Simulation summary

## Y2LuScS6 (space group C2/m)
AK13 results
mean electron mass: 0.65 m_e

## B5Ga2N6P (space group R3m), +2% biaxial strain in the (0001) plane
DFT (PBEsol) results
volume: 8.5 Å³/atom